NaHfZr2O6 in Cm by SevenNet-0 (machine-learned potential) (remark: doubtful: the cell and its end members may not have kept one structure) -> mixing enthalpy with respect to Cm NaZr3O6 and Cm NaHf3O6 -7.893 meV per atom